We ran r2SCAN+rVV10 on rhombohedral NaGeBr3 [R-3] and found that its formation energy is -1.03 eV per atom.

When ScTiGe [P4/nmm] is calculated with r2SCAN meta-GGA, the volume is 18.6 Å³ per atom.

We ran r2SCAN+rVV10 on orthorhombic CsAgO (cesium silver oxide) [Cmcm] and found that its magnetic moment is 0.00 μB per atom.

When tetragonal Na2Pt2B (sodium platinum boride) [P4/mbm] is calculated with r2SCAN meta-GGA, the magnetic moment is 0.00 μB per atom.

We ran r2SCAN meta-GGA on orthorhombic Mg-Ir-Al compound MgIr3Al2 [Cmmm] and found that its volume is 13.7 Å³ per atom.

When Mo5Re3 [P-4m2] is calculated with PBEsol with the coupling to phonons, the Sommerfeld coefficient γ is 39.02 mJ/(mol K²).

When In3PS2 [P3m1] is calculated with r2SCAN+rVV10, the density is 4.67 g/cm³, the energy above competing phases is 42 meV/atom and the cohesive energy is 3.49 eV/atom.

We ran r2SCAN meta-GGA on trigonal ScBe2Ge2 (scandium beryllium germanide) [P-3m1] and found that its volume is 15.8 Å³ per atom.